SnSSe (P21/m), sheet, 2 layers by r2SCAN+D3(BJ) → ⟨d_NN⟩ 2.615 Å, separation of the outermost nuclei along the surface normal 9.331 Å, mean layer spacing 6.138 Å
ordered W0.5Mo0.5 (Cmmm), (100) face, slab thickness = 6.3 Å by PBE → ⟨d_NN⟩ 2.610 Å, separation of the film's two opposite outermost atomic planes 4.438 Å, minimum atomic pair distance r_min 2.607 Å
RuAl2 intermetallic (I4/mmm), (110) face, slab thickness = 17.7 Å by PBEsol → ⟨d_NN⟩ 2.551 Å, separation of the film's two opposite outermost atomic planes 15.55 Å, minimum atomic pair distance r_min 2.493 Å
FeB (Pnma), (001) surface, 7.9 Å film by PBEsol → ⟨d_NN⟩ 1.905 Å, separation of the film's two opposite outermost atomic planes 6.920 Å, minimum atomic pair distance r_min 1.680 Å
BaNCSCl (P21/m), (010) face, slab thickness = 9.1 Å by PBEsol → ⟨d_NN⟩ 1.951 Å, separation of the film's two opposite outermost atomic planes 7.571 Å, minimum atomic pair distance r_min 1.184 Å
niobium monophosphide (NbP) (P-6m2), (11-20) face, slab thickness = 6.7 Å by PBE → ⟨d_NN⟩ 2.482 Å, separation of the film's two opposite outermost atomic planes 5.003 Å, minimum atomic pair distance r_min 2.453 Å
1T-titanium(IV) telluride (P-3m1), two-dimensional crystal, N = 5 layers by PBE+D3(BJ) → ⟨d_NN⟩ 2.750 Å, separation of the outermost nuclei along the surface normal 29.12 Å, mean layer spacing 6.404 Å
ZrLiSiAs (P4/nmm), (100) surface, 7.3 Å film by PBEsol → ⟨d_NN⟩ 2.514 Å, separation of the film's two opposite outermost atomic planes 6.230 Å, minimum atomic pair distance r_min 2.460 Å